Crystal & Space group & System & Method & Lattice parameter along the a axis [angstrom] & Lattice parameter b [angstrom] & c [angstrom] & Average distance from the dopant site to its 8 nearest neighbors [angstrom] & Change in average atomic volume [%] \\
\hline
Nb3S & C2, no. 5 & nitrogen substitutional on sulfur (N_{S}), 1 in 8 & r²SCAN & 11.36 & 10.35 & 4.839 & 2.465 & -1.235 \\